First-principles data

[DFT (r2SCAN)] CsLi₂Cl₃ in Immm, #71: cell volume per atom = 24.3 A^3/atom
[DFT (r2SCAN)] Ce₄Fe₃B₆ in R3̄m, #166: misfit strain ε on Ni(111) (optimal simple match with symmetry preserved) = 6.6 %